Simulation summary

We ran r2SCAN ΔSCF on an O atom (neighbours Ga at 1.84 Å (which has 4 O), Zn at 1.90 Å (4 O), In at 2.09 Å (5 O); 3.32 Å from the defect) at an O vacancy holding one H (charge -1; as H on metal; the missing O was bonded to 1 In, 1 Ga and 1 Zn; nearest metals Zn at 1.5 Å, Ga at 1.9 Å, In at 2.2 Å, Zn at 2.7 Å and In at 3.1 Å) in InGaZnO4 (amorphous, low density, 5.24 g/cm³) (remark: not checked against measurements; a learned potential made the glass; metals trap two of the electrons, and in HSE06 such forms are almost never as stable as charge +1; without the cell's charged background, about 0.2 eV higher per unit of positive charge) and found that its core-level O 1s binding-energy shift (relative to its element's mean in the defect-free film) is 0.06 eV.